We ran r²SCAN on Cs2HAuBr6 in I4/mmm (in the unit cell of Cs2HAuI6) and found that its effective mass of electrons is 1.44 m_0. We ran GGA-PBEsol on MgCu2SiSSe3 in Cm (-1.6% biaxial strain in the (001) plane) and found that its effective mass of electrons is 0.15 m_0.